First-principles data

When the (B_C + Oᵢ) complex in 4H-carborundum (4H polytype, charge 0, spin 1/2, on the hexagonal site of C, about Cs symmetry, nucleus: Si with 4 C at 1.88 to 1.89 Å, 4.66 Å from the atom with the most spin) is calculated with r²SCAN on HSE06 geometries (remark: this charge is never the stable one), the ∫(ρ↑ − ρ↓) dV over the atom's Voronoi cell is 0.029 electrons.
When the point defect Re_Si in diamond cubic elemental silicon (charge +1, spin 1, about Td symmetry, nucleus: Si with 4 Si at 2.35 to 2.36 Å, 4.54 Å from the atom with the most spin, mean of 12 alike) is calculated with DD-PBE0 on HSE06 geometries, the ∫(ρ↑ − ρ↓) dV over the atom's Voronoi cell is 0.003 electrons.
We ran r²SCAN on HSE06 geometries on Y on Hf's site next to a vacancy of O in monoclinic HfO2 (space group P21/c) (charge 0, spin 1/2, on the O site with 3 Hf at a mean 2.08 Å, about C1 symmetry, nucleus: Hf with 6 O at 2.03 to 2.22 Å, with the most spin) and found that its ∫(ρ↑ − ρ↓) dV over the atom's Voronoi cell is 0.292 electrons.
We ran r²SCAN on HSE06 geometries on the (C_O + Sn_Si) complex in low quartz (silicon(IV) oxide) (charge +1, spin 1/2, about C1 symmetry, nucleus: Sn with 2 O at 1.97 to 2.30 Å, part of the defect, 3.03 Å from the atom with the most spin) (remark: this charge is never the stable one) and found that its ∫(ρ↑ − ρ↓) dV over the atom's Voronoi cell is 0.024 electrons.